DFT results

We ran r2SCAN on K2ReCl4F2 (I4/mmm) and found that its computed direct gap E_g^dir is 1.65 eV.